Task: estimate the DFT-r2SCAN result for an O atom (bonded to 2 In and 1 Ga; 3.79 Å from the defect) at interstitial H (charge +1; as a hydroxyl; nearest metals In at 2.5 Å, Ga at 2.5 Å, Ga at 2.7 Å, Ga at 3.1 Å and Ga at 3.1 Å) in amorphous In-Ga oxide (In:Ga = 1:1) (remark: such values missed their lab check; a learned potential made the glass; includes a lasting rearrangement of the glass).
Answer: ¹⁷O quadrupolar coupling constant C_Q 4.82 MHz and η (EFG) 0.62

Q: What does RPBE give for nitrogen diffusing along a symmetric Σ3 (112)[1-10] tilt boundary in FCC copper (remark: the same calculation in r2SCAN missed its lab check)?
A: The barrier to interstitial diffusion of N along [1-10] is 0.32 eV.

Q: What does DFT-HSE06 give for Si on Zn's site with added H near the interface of amorphous Al2O3 on ZnO(11-20) (within ZnO, 2.4 Å from interface no. 1) (remark: one site in one model; shallow levels aren't counted)?
A: The stable charge from the valence band maximum to the conduction band minimum of ZnO is 3 e.

Q: What does rev-vdW-DF2 give for an ordered monolayer of the thiol C6H6S (R-SH → RS* + ½ H2, R = phenyl) on clean θ-TaN(0001) slab terminated in Ta (4.48 molecules/nm², 2 per cell) (remark: not checked against measurements)?
A: The WF of the uncoated surface is 5.28 eV.

Task: estimate the ωB97M-V//ωB97X-D3(BJ) result for gaseous Ti(CH2tBu)Cl3 (name: trichloro(neopentyl)titanium).
Answer: carbon 2p content of the orbital vacated by vertical electron removal 61 %, titanium 3d content of the orbital vacated by vertical electron removal 23 %, hydrogen 1s content of the orbital vacated by vertical electron removal 6 % and √⟨r²⟩ of the orbital emptied upon vertical ionization 1.8 Å

Task: estimate the DFT-r2SCAN result for an O atom (bonded to 3 In and 1 Ga; 3.56 Å from the defect) at an O vacancy holding two H (charge +2; as one H on metal and a hydroxyl; the missing O was bonded to 3 In and 1 Ga; nearest metals Ga at 2.0 Å, In at 2.1 Å, In at 2.2 Å, In at 2.4 Å and In at 3.6 Å) in amorphous In-Ga oxide (In:Ga = 3:1) (remark: not checked against measurements; a learned potential made the glass; without the cell's charged background, about 0.2 eV higher per unit of positive charge; with the core hole its sign may differ).
Answer: O 1s XPS binding energy shift (initial-state approximation) referenced to the mean of all O sites in the defect-free film 0.23 eV and defect-induced initial-state shift in the O 1s binding energy of the same atom 0.08 eV

Task: estimate the PBEsol on r2SCAN geometries result for V on Ta's site in amorphous Ta50N32O18 (mean over sites) (remark: not checked against measurements; a learned potential made the glass; sites were chosen for an easy hop of the host's atom).
Answer: binding energy to a neighboring Ta vacancy (positive = attractive) -0.25 eV and vacancy-mechanism activation energy referenced to Ta self-diffusion, ΔEm − Eb with Eb positive for attraction 0.18 eV

Task: estimate the r2SCAN+rVV10 with HSE06 band edges + a hydrogenic model with r2SCAN's band mass result for the Cd_Al defect in tetragonal GaAlSb2 (P-4m2) (alloy with ordered site occupancies) (remark: spin-orbit coupling matters here, and is left out; this method missed its lab check).
Answer: (−/0) defect level above the top of the valence band 0.02 eV and (−/0) defect level below the bottom of the conduction band 1.07 eV

Task: estimate the r2SCAN with HSE06 band edges result for C on O's site in MgAl2O4 spinel (Fd-3m) (remark: an unsure finite-size correction; the host's gap may be too narrow).
Answer: (4+/6+) defect level above the top of the valence band 1.18 eV and (4+/6+) defect level below the bottom of the conduction band 6.00 eV

Q: What does DD-r2SCAN give for the Ni_Y defect in cubic Y2O3 (Y site surrounded by 6 O atoms averaging 2.28 Å away, m_tot(q = -1) = 2 μB, m_tot(q = -2) = 1 μB, q = -1 not in its ground-state configuration) (remark: one vibration describes it poorly; a real capture probably passes through an excited state; the host also self-traps holes; from an extrapolated curve; such barriers missed their lab check, and real ones can be far lower)?
A: The Marcus activation energy for hole capture by the defect in charge state -2 is 1.91 eV.

Task: estimate the DD-PBE0 on HSE06 geometries result for the Si_Ga–V_Ga complex in GaP (charge +1, spin 3/2, about Cs symmetry, nucleus: P with 3 Ga at 2.35 to 2.36 Å, with the most spin) (remark: the ground state is unsure).
Answer: atomic spin population (Voronoi partitioning) 0.618 electrons

Q: What does HSE06-D3(BJ)//r2SCAN+rVV10 with a ωB97M-V cluster correction give for the etch step (*Ge)SiH(OH)2 + HF(g) + H2O(g) → *GeH + H2O(g) + SiHF(OH)2(g) (HF breaking the last Si-Ge back bond, with H2O as the proton's relay) on hydrogen-terminated germanium (111) with one Ge-H bond per top-layer atom (1.25 nm² supercell) (remark: r2SCAN+rVV10 missed its lab check on barriers)?
A: The activation energy Ea with respect to the adsorbed reactant state is 1.05 eV, the transition-state energy relative to the separated reactants is 0.04 eV and the Ea,rev (from adsorbed products) is 1.92 eV.